compound	space group	case	functional	remark	result
otherwise H-saturated Si(001)(2×1)	-	reaction SiH2Cl2(g) → SiH2Cl* + Cl* (dissociative adsorption) at neighbouring atoms of two dimers in one row (bare Ge and bare Ge), A = 2.36 nm² per surface cell	transition-state theory on r2SCAN+rVV10	this method missed its lab check on barriers; a barrierless path may exist	log10(k/s⁻¹) from the adsorbed state at 800 °C 11.0; log10(k/s⁻¹) from the adsorbed state at 1000 °C 11.2
Al-doped polar orthorhombic Hf0.5Zr0.5O2 (Pca2₁) with Al on 6.25% of cation sites and charge-compensating vacancies on 1.56% of O sites	-	(001) film, +1% biaxial strain, Hf15Zr15Al2O63 SQS cell, single domain, axis 1 = long axis, axis 3 ∥ P (fluorite reference)	PBEsol	not checked against measurements	piezoelectric modulus e33 -1.48 C/m2; piezoelectric modulus e31 -1.95 C/m2; piezoelectric modulus e32 -1.59 C/m2; piezoelectric modulus e15 -0.37 C/m2; piezoelectric modulus e24 0.94 C/m2
bare W(110) slab	-	reaction HfCl4 → HfCl3* + Cl* at a full inhibitor layer of isopropanol (bound by iPrOH → C3H7O* + ½ H2; 4.0 per nm²), A = 1.48 nm² per cell	r2SCAN+rVV10	not checked against measurements; the inhibitors move aside, over an unknown barrier	ΔE, separated reactants → adsorbed products -1.20 eV
short-circuited Mo/o-Hf0.5Zr0.5O2/Mo heterostructure (polar Pca2_1 phase, all layers (001)-oriented)	-	8 cation layers, ordered cation arrangement, mismatch taken up by straining the bcc Mo, abrupt interfaces, no domain walls, P = 0 taken at cubic fluorite	PBEsol with a finer k-mesh on r2SCAN+rVV10 geometries	the same calculation in HSE06 missed its lab check; the electrode is strained by up to 5.6%	electron SBH at the interface on the tail side of the polarization vector 1.25 eV; Φn (P pointing toward the interface) 1.51 eV; hole injection barrier at the electrode from which the polarization points away 2.78 eV; hole Schottky barrier height with polarization pointing toward the interface 2.52 eV
a single Mo adatom at a close-packed step, with Ag in every second site of its edge, of Mo(110)	-	-	PBEsol	the same calculation in r2SCAN+rVV10 missed its lab check on barriers; the adatom is metastable, as it's lower once it enters or rearranges the surface; the added element's arrangement is assumed	upper-terrace diffusion barrier (hopping) 0.689 eV; migration barrier along the step bottom, by hopping 0.863 eV; Ea for step descent by hopping (initial state at the upper step edge) 2.290 eV; ESB for a descending hop (descent transition state relative to terrace transition state) 2.092 eV; descent saddle-point energy for the exchange mechanism, relative to the upper-edge adsorption site 0.413 eV; Schwoebel barrier for exchange at the step edge (descent saddle less terrace saddle) 0.215 eV
adsorbate-free Cu2O(111)	-	ordered monolayer of the carboxylic acid C12H24O3 (R-COOH → RCOO* + H*, R = 11-hydroxyundecyl, H* on a surface anion)	optB88-vdW on rev-vdW-DF2 geometries	this kind of calculation missed its lab check; a non-stoichiometric surface may be more stable; at one density or more, not every molecule is bonded to the surface; at one density or more, protons moved, so the layer isn't quite the equation's product; at one density or more, includes a rearrangement of the surface	coverage Γ with the lowest energy per adsorbed molecule (3.23 or 4.84) 3.23 molecules/nm²
gas-phase oxidative addition Ru(chd)(CO)2 + Si2H6 → Ru(SiH3)2(chd)(CO)2	-	chd: 1,3-cyclohexadiene	PBE0-D3(BJ)//ωB97X-D3(BJ)	the same calculation in ωB97M-V missed its lab check on transition metals' reaction enthalpies; the path may end in a higher isomer of the product	enthalpy of reaction at 298 K -150.6 kJ mol⁻¹
bare Pt(111) slab	-	tricarbonyl(trimethylenemethane)ruthenium adsorbed on a full inhibitor layer of ethanol (bound by EtOH → C2H5O* + ½ H2; 4.2 per nm²), less one molecule per cell,, A = 1.67 nm² per cell	rev-vdW-DF2//r2SCAN+rVV10	not checked against measurements	non-dissociative adsorption energy (negative if bound) -0.56 eV
P42/nmc tetragonal Hf0.5Zr0.5O2, B on 6.25% of cation sites, compensating O vacancies on 1.56% of O sites	-	fully relaxed Hf15Zr15B2O63 supercell, one special quasi-random structure	r2SCAN+rVV10	not checked against measurements; the tetragonal cell is distorted, and is tetragonal only on average	Hill average of the bulk modulus, KH 213 GPa; Hill average of the shear modulus, μH 78 GPa
amorphous phase of In-Ga-Zn-O with 1:1:4 cation stoichiometry	-	Zn atom (bonded to 4 O and 1 H; to 4 O without the defect; 2.17 Å from the defect) at interstitial H (charge -1; as H on metal; nearest metals Zn at 1.7 Å, Zn at 1.8 Å, Zn at 2.2 Å, Zn at 2.7 Å and Zn at 2.9 Å)	LAK on r2SCAN geometries	such values missed their lab check; a learned potential made the glass; usually not the lowest form at this charge	⁶⁷Zn quadrupole coupling C_Q (eQV_zz/h) 16.9 MHz
Mo-O bond breaking by H2SO4(aq) in MoO3 modeled as a MoO2(OH)-OMoO2OH cluster	-	via initial addition of the incoming ligand to the metal, 1 M etchant as a preformed complex, 3 added explicit waters	ωB97M-V/SMD//B3LYP-D4	this method missed its lab check; the change with temperature is unreliable; rough, as its top isn't a saddle; the metal has fewer neighbors than in many solids, so may react far more easily than its film; the metal may hold too few waters; ωB97M-V's barriers on metals are below measured ones; forms with a further bridge, which can be much lower, were left out	effective activation Gibbs energy at 80 °C (maximum rise above the lowest preceding minimum, reactants included) 58.2 kJ mol⁻¹; log10 k (Eyring, per bond, k in s⁻¹, 80 °C, 1 M preassociated etchant) 4.3; effective activation Gibbs energy at 160 °C (maximum rise above the lowest preceding minimum, reactants included) 77.8 kJ mol⁻¹; log10 k (Eyring, per bond, k in s⁻¹, 160 °C, 1 M preassociated etchant) 3.6
Ti2N	P42/mnm	interstitial H, most stable site, H next to 4 Ti, H taken from H2 gas	RPBE on rescaled r2SCAN geometries	not checked against measurements	dissolution energy neglecting zero-point vibrations -0.28 eV; ΔE_sol (with r2SCAN ZPE correction) -0.21 eV
Al(CH2CHCH2)Cl2(a) → AlCl2(a) + CH2CHCH2(a), CoAl(110), Al/Co termination	-	-	harmonic transition-state theory on optB88-vdW//rev-vdW-DF2	the same calculation in rev-vdW-DF2 missed its lab check on barriers; the saddle has no imaginary mode on a rigid slab	log10(k1/s⁻¹), forward step, T = 200 °C 12.6; log10(k1/s⁻¹), forward step, T = 300 °C 12.5; log10(k1/s⁻¹), forward step, T = 400 °C 12.5; log₁₀(k_−1/s⁻¹), reverse step, per site with θ = 1 for each reacting adsorbate, T = 300 °C 11.2; log10 of the reactive sticking coefficient at 300 °C 0.0
silicon-I	-	Sn-C pair (Sn_{Si}–C_{i}), charge-state-specific ground-state geometry	HSE06	-	E(0/−1) - E_VBM 1.05 eV; d(ET − EV)/dp, 0/-1 level -8 meV/GPa; pressure dependence of the (0/-1) level depth below EC, d(EC − ET)/dP -10 meV/GPa
AlN(0001), with NH2 on three in four of the top Al atoms and NH3 on the rest, carrying the product of Mo(CO)6 → Mo(CO)5* + CO	-	reaction Mo(CO)5* + H2 → Mo(CO)4(H2)* + CO, A = 1.00 nm² per cell	ωB97M-V//r2SCAN+rVV10	not checked against measurements; a lower path may exist; the ligand could probably leave far faster unaided; the polar slab has an unscreened field; the saddle may be that of another motion	activation barrier from the adsorbed state 1.25 eV; transition-state energy relative to the separated reactants 1.16 eV
single Mg atom on freestanding pristine monolayer 1H-MoSe2	-	relaxed adsorbed position, 81 atoms per periodic cell of the sheet	r2SCAN+rVV10	-	energy of the highest occupied state referenced to the atom-side vacuum level -4.44 eV; lowest unoccupied molecular orbital (LUMO) energy with respect to the vacuum on the atom's side of the sheet -3.91 eV
InGaZnO4:Ta (R3m) at a doping concentration of 7.7×10²⁰ cm⁻³ (6.25% of Ga replaced)	-	Ga and Zn ordered into separate layers, periodic impurities in the neutral charge state, lattice vectors from r2SCAN before doping, SOC off	r²SCAN	the same calculation in HSE06 missed its lab check	c-axis optical effective mass of the undoped host at the same electron density in the rigid-band approximation 0.606 m₀; rigid-band optical mass m*_opt perpendicular to c of the undoped crystal at matched electron density 0.458 m₀
180° domain wall on the (10-10) plane in wurtzite Al0.750Ga0.250N	-	zigzag-type IDB*, one random solid-solution snapshot, N = 216 sites	r2SCAN+rVV10	-	mean Al bond length in the bulk-like region of a domain 1.890 Å; mean Ga bond length in the bulk-like region of a domain 1.942 Å; mean bond length of Al at the wall 1.884 Å; mean bond length of Ga at the wall 1.938 Å
vacuum-separated HfO2 (-111) slab containing 6 cation layers and constructed from the monoclinic structure (space group P21/c)	-	bare, doped with 1 N for O and 1 F for O per 44 Å² cell, dopants in the second cation layer	r2SCAN on r2SCAN+rVV10 geometries	not checked against measurements	solution energy (taking up HF and NH3 and giving off H2O) 1.645 eV per N; E_vac offset change vs. undoped film (dopant-side face − far face) 0.09 eV
Cu	Fm-3m	S-S pair (S on Cu's site), 108-site supercell, 3.12 Å apart, on lattice sites 2.53 Å apart, sharing no host neighbours	PBEsol on rescaled r2SCAN geometries	the same calculation in r2SCAN missed its lab check on indium's pairs in Cu and Ag; the interaction reaches far, so further shells and periodic images may matter	binding energy Eb (positive values indicate an attractive interaction) 0.301 eV
OH-terminated a-MoO3 (4.1 OH/nm²) as a model for molybdenum native oxide	-	reaction O-H* + MoO2(acac)2 → O-MoO2(acac)* + Hacac (MoO2(acac)2 = bis(acetylacetonato)dioxomolybdenum), 1.46 nm² supercell, gas pressure 10 Pa	transition-state theory on HSE06-D3(BJ)//r2SCAN+rVV10	not checked against measurements; a structure isn't fully relaxed; one patch of a glass that a learned potential made; with estimated vibrations	log10 of the desorption rate constant of the gaseous product in s⁻¹ at 250 °C 12.2
adsorbed NH3 on TMS-capped α-cristobalite SiO2(101), 2.4 O-TMS/nm² and 2.4 OH/nm²	-	adsorbed as the whole molecule, 0.61 per square nanometre	RPBE-D3//r2SCAN+rVV10	not checked against measurements; one of several forms of this termination	adsorption energy, negative when adsorption is favourable -0.67 eV
gaseous ScH(OMe)2⁻	-	doublet, anion of: hydridodimethoxoscandium	ωB97X-D3(BJ)	-	E_ZPE 2.330 eV
amorphous In-Zn mixed oxide with a molar In-to-Zn ratio of 1:1	-	O atom (bonded to 2 In and 2 Zn; 3.20 Å from the defect) at an O vacancy holding one H (charge -1; as H on metal; the missing O was bonded to 3 In and 1 Zn; nearest metals In at 1.7 Å, In at 2.3 Å, In at 2.5 Å, In at 2.5 Å and Zn at 3.5 Å)	r²SCAN	such values missed their lab check; a learned potential made the glass; it may ionize in a larger cell; metals trap two of the electrons, and in HSE06 such forms are almost never as stable as charge +1; the sign means little, as η is near 1	¹⁷O quadrupolar coupling constant C_Q -1.82 MHz; electric field gradient asymmetry parameter 0.97
an N dangling bond (backed by two Si) near the interface of nitrided SiO2 on Si(110)	-	0.3 Å into the amorphous SiO2 from interface 2, total charge 0, reaction: N-H → bare N + H in a nearby bond	r²SCAN	one path at one site in one model; not checked against measurements	ETS − EIS 3.00 eV; Ea,rev 1.00 eV; reaction energy ΔEr (EFS − EIS) 2.00 eV
hydroxylated cubic bixbyite In2O3(111) with 3.4 bridging OH groups per nm²	-	reaction OH* + aniline → NHPh* + H2O (surface group's replacement), A = 1.78 nm² per surface cell	rev-vdW-DF2//r2SCAN+rVV10	not checked against measurements; the product isn't quite the equation's	overall reaction energy, from separated reactants to separated products 0.42 eV; reaction energy ΔE, separated reactants → adsorbed products (before desorption) -0.67 eV; energy needed to release the adsorbed product into the gas phase 1.10 eV
amorphous In-Zn mixed oxide with a molar In-to-Zn ratio of 1:3	-	O atom (bonded to 3 In and 1 Zn; to 3 In and 2 Zn without the defect; 2.66 Å from the defect) at an O vacancy holding one H (charge +1; as H on metal; the missing O was bonded to 3 In and 1 Zn; nearest metals Zn at 2.0 Å, In at 2.1 Å, In at 2.2 Å, In at 2.7 Å and Zn at 2.8 Å)	r²SCAN	not checked against measurements; a learned potential made the glass; without the cell's charged background, about 0.2 eV higher per unit of positive charge; with the core hole its sign may differ	initial-state ΔBE(O 1s) vs. the O mean in the defect-free film -0.05 eV; initial-state O 1s core-level binding energy shift relative to the same atom in the defect-free structure 0.00 eV
the gas-phase reaction SiH3CH3 → SiH2CH3 + H	-	-	ωB97M(2)//PBE0-D3(BJ)	not checked against measurements	reaction enthalpy at 298 K 389.9 kJ mol⁻¹
the gas-phase reaction TeF2 + H2O → TeF(OH) + HF	-	-	transition-state theory on PBE0-D3(BJ)	not checked against measurements; the barrier from the reactants' complex may be much higher	log10 of the pseudo-first-order rate constant in s⁻¹ at 100 Pa of co-reactant and 200 °C 1.1; log10 of the pseudo-first-order rate constant in s⁻¹ at 100 Pa of co-reactant and 300 °C 1.3; log10 of the pseudo-first-order rate constant in s⁻¹ at 100 Pa of co-reactant and 400 °C 1.5
the gas-phase reaction InH2Me → InH + CH4	-	-	PBE0-D3(BJ)	not checked against measurements	HTS − H_reactants at 298 K, single step 224.5 kJ mol⁻¹; activation entropy ΔS‡ at T = 298 K and p = 1 bar for a single step 2 J/(mol K)
B1-phase Al0.67Sc0.33N with Lu occupying 4.17% of cation sites	-	fully relaxed Al30Sc16Lu2N48 supercell, one special quasi-random structure	HSE06 on r2SCAN+rVV10 geometries	not checked against measurements	VBM relative to wurtzite, aligned at the anions 1.21 eV; CBM relative to wurtzite CBM (aligned at the anions) -1.07 eV
hexagonal Ru12Sc2P7	P-6	r2SCAN lattice parameters and atomic positions	HSE06	-	Fermi velocity averaged over the Fermi surface 3.26 ×10⁵ m/s